Calculated properties

With r²SCAN+U, we obtain for Ti3O5 (C2/m) an O vacancy formation energy E_vac at the surface of 5.35 eV.
Calculations on BaLaScOsSiO3 (Pbcm) with r2SCAN yield a shear modulus of 60 GPa and an E-modulus of 146 GPa.
Calculations on the (0001) surface of La2IrI2 (R-3m) with r2SCAN yield an E_ads of CO (r2SCAN) of -0.03 eV.
With r2SCAN, we obtain for scandium dissolved at low concentration in ScCo7Ga16 (C2/m) (remark: with the Sc on Ga) a dopant heat of solution ΔH_sol of -0.32 eV, a dopant solution enthalpy ΔH_sol at the solid solubility limit of 1.42 eV and a volume change per dopant atom of -0.5 Å3.